DFT results

Within r²SCAN+rVV10 with HSE06 band edges, the point defect Cr$_\text{Cd}$ in Cd$_{4}$TeSe$_{3}$ [Pmm2] (Wyck. 2h, x/a = 0.5, y/b = 0.26, z/c = 0.54) is found to have a zero-phonon line for electron capture in charge state +1 of 0.86 eV, a reorganisation energy λ for electron capture by a centre of charge +1 of 0.30 eV, an average phonon energy ⟨ħω⟩ for electron trapping at a defect of charge +1 of 20 meV, a lower-bound estimate of the Huang–Rhys parameter S for electron trapping in charge state +1 of 14.9, a classical activation energy for non-radiative electron capture by a centre of charge +1 of 0.27 eV and a peak emission energy E$_{em}$ for electron capture at charge +1 (if radiative) of 0.56 eV.
Within r²SCAN+rVV10, the (101) surface of CH5B9Br5Cs [P4/nmm] (ending in H over H, from the bulk band edges) is found to have a VBM depth below vacuum of 6.38 eV.
The (10-2) surface of Bi3AsS6 [P21/m] (ending in S over S and BiAsS2, from the bulk band edges) was studied in r²SCAN+rVV10, where its CBM depth below vacuum equals 5.08 eV.
Within r²SCAN+rVV10 with HSE06 band edges, the point defect v$_\text{Ge}$ in AgInGeTe$_{4}$ [I-4] (in the growth regime where the defect forms most readily) (remark: further charges may be stable) is found to have a formation energy for E$_{F}$ in the middle of the band gap of 1.87 eV.
Within HSE06 hybrid DFT, CoMnV$_{4}$O$_{12}$ (010) [P1] (terminated by O (out of VO) over V (out of VO) and O, from the bulk band edges) is found to have a CBM depth below vacuum of 5.49 eV.
Within RPA+ on r²SCAN's orbitals, Co$_\text{i}$ migration in YAG (garnet, q=+3, unpaired electrons: 4) (remark: this method missed its lab check) is found to have a migration energy barrier for 3D percolation of 1.06 eV.
Within r2SCAN meta-GGA, a self-trapped electron in K4Na2Si6O15 [C2/c] (remark: no self-trapped carrier was found) is found to have an E$_{trap}$ of 0.00 eV.
the HoCu₄Ag (111) surface [No. 216] (terminated by Ag over Cu) was studied in r2SCAN meta-GGA, where its workfunction equals 4.39 eV.
Within r²SCAN with HSE06 band edges, O on P's site in β-CdP2 [P43212] (site 8b at 0.02 0.02 0.63, in the growth that favours it most) (remark: further charges may be stable) is found to have a formation energy for E$_{F}$ in the middle of the band gap of 2.33 eV.
Within r2SCAN meta-GGA, the (010) surface of Sr2PbO4 [Pbam] (ending in O over Sr, from the bulk band edges) is found to have a CBM depth below vacuum of 2.71 eV.
A random substitutional alloy of CaZr$_{0.75}$Rh$_{0.25}$O$_{3}$ [Pnma] was studied in r2SCAN meta-GGA, where its average nearest-neighbor distance d(Zr–O) equals 2.09 Å and its average nearest-neighbor distance d(Rh–O) equals 2.02 Å.
Within r²SCAN with HSE06 band edges, interstitial H in CaSi2O5 [P-1] (in the growth that favours it most) is found to have an E$_{form}$ at the VBM (q = +1) of -1.90 eV and an E$_{form}$ at the VBM (q = -1) of 7.04 eV.
Within HSE06 hybrid DFT, the point defect H$_\text{i}$ in Ca$_{11}$Al$_{14}$O$_{32}$ [C2] is found to have a (+/-) charge transition level above the VBM of 3.98 eV and a (+/-) charge transition level below the CBM of 0.92 eV.
Interstitial Ti in h-BN [P63/mmc] was studied in HSE06 hybrid DFT, where its (2+/+) charge transition level above the VBM equals 1.58 eV, its (2+/+) charge transition level below the CBM equals 3.94 eV, its (+/0) charge transition level above the VBM equals 3.95 eV, its (+/0) charge transition level below the CBM equals 1.56 eV, its (0/-) charge transition level above the VBM equals 4.81 eV and its (0/-) charge transition level below the CBM equals 0.71 eV.
A single Cu ↔ Zn site swap in Cu$_{6}$ZnO$_{8}$ [Fm-3m] (charge: 0) was studied in r2SCAN meta-GGA, where its total energy change on exchanging the positions of two nearby atoms equals 1.13 eV.
rubidium iron pyrophosphate (001) [P2$_{1}$/c] (terminated by a half layer of O over a half layer of O and Rb, from the bulk band edges) was studied in HSE06 hybrid DFT, where its CBM depth below vacuum equals 4.59 eV.
Within r2SCAN meta-GGA, LaCuZn$_{2}$ (010) [Cmcm] (terminated by La over 2 Zn) is found to have a workfunction of 2.53 eV.
Sr$_{2}$Ag$_{2}$Sn (001) [C2/c] (terminated by Sr over Sn) was studied in r2SCAN meta-GGA, where its workfunction equals 2.36 eV.
Within HSE06 hybrid DFT, double perovskite Sr$_{2}$InIrO$_{6}$ (011) (terminated by a half layer of In over O, from the bulk band edges) is found to have a CBM depth below vacuum of 3.75 eV.
Si on B's site in YWB4 [Pbam] (site 4h at 0.21 0.81 0.5) was studied in HSE06 hybrid DFT, where its (+/0) charge transition level above the VBM equals 0.42 eV and its (+/0) charge transition level below the CBM equals 0.00 eV.
The point defect v$_\text{Ge}$ in wurtzite-stannite copper zinc germanium sulfide [Pmn2$_{1}$] (in the growth regime where the defect forms most readily) was studied in r²SCAN with HSE06 band edges, where its E$_{form}$ at the VBM (q = +2) equals 3.42 eV, its E$_{form}$ at the VBM (q = +1) equals 3.59 eV, its E$_{form}$ at the VBM (q = -1) equals 5.22 eV, its E$_{form}$ at the VBM (q = -2) equals 5.30 eV, its E$_{form}$ at the VBM (q = -3) equals 7.02 eV and its E$_{form}$ at the VBM (q = -4) equals 9.20 eV.
F on Te's site in MgCdTe2 [I-42d] (in the growth that favours it most) was studied in r²SCAN+rVV10 with HSE06 band edges, where its E$_{form}$ at the VBM (q = +1) equals 0.43 eV, its E$_{form}$ at the VBM (q = -1) equals 3.50 eV, its E$_{form}$ at the VBM (q = -2) equals 6.49 eV and its E$_{form}$ at the VBM (q = -3) equals 9.25 eV.
The (010) surface of AgSn2Sb3 [Cc] (ending in AgSnSb2 over Sn2Sb2) was studied in r²SCAN+rVV10, where its workfunction equals 4.57 eV.
The (001) surface of Cs2Na3TlO4 [P21/c] (ending in Na over Na and O, from the bulk band edges) was studied in HSE06 hybrid DFT, where its VBM depth below vacuum equals 3.96 eV.